Simulation summary

(100)-oriented GeV5 surface (space group Cmmm), 8.2 Å thick film
functional: r2SCAN
specific surface energy: 2.51 J/m^2